- Ba₂IrIn (space group Cm), 193Ir Mössbauer spectroscopy: r2SCAN+rVV10 chemical isomer shift of Ir relative to iridium metal 1.12 mm/s, ΔE_Q(Ir) -4.64 mm/s, V_zz at the Ir nucleus -26.2 ×10²¹ V/m², η_Q(Ir) 0.97
- Lu₃IrO₇ (space group P2₁/m), 193Ir Mössbauer spectroscopy: r2SCAN chemical isomer shift of Ir relative to iridium metal 0.14 mm/s, ΔE_Q(Ir) 3.03 mm/s, V_zz at the Ir nucleus 18.5 ×10²¹ V/m², η_Q(Ir) 0.61
- Ba₂SrIr (space group Cmcm), 193Ir Mössbauer spectroscopy: r2SCAN+rVV10 chemical isomer shift of Ir relative to iridium metal 2.36 mm/s, ΔE_Q(Ir) -0.40 mm/s, V_zz at the Ir nucleus -2.35 ×10²¹ V/m², η_Q(Ir) 0.84
- MnAlIrO₆ (space group P3̄1c), 193Ir Mössbauer spectroscopy: r2SCAN chemical isomer shift of Ir relative to iridium metal 0.08 mm/s, ΔE_Q(Ir) 2.47 mm/s, V_zz at the Ir nucleus 16.0 ×10²¹ V/m², η_Q(Ir) 0.00
- Bi2IrO6 (space group P42/mnm), 193Ir Mössbauer spectrum: r2SCAN chemical isomer shift of Ir relative to iridium metal -0.03 mm/s, ΔE_Q(Ir) 2.69 mm/s, V_zz at the Ir nucleus 17.4 ×10²¹ V/m², η_Q(Ir) 0.10
- triple perovskite NaBa₃Ir₂O₉ (space group P6₃/mmc), 193Ir Mössbauer spectroscopy: r2SCAN chemical isomer shift of Ir relative to iridium metal 0.62 mm/s, ΔE_Q(Ir) -2.28 mm/s, V_zz at the Ir nucleus -14.8 ×10²¹ V/m², η_Q(Ir) 0.00